Computed values

Within mTASK, a sheet of Hf2SSe3 [Pmn21] (3 layers) (remark: doubtful) is found to have a valence band maximum below the vacuum level of 5.91 eV.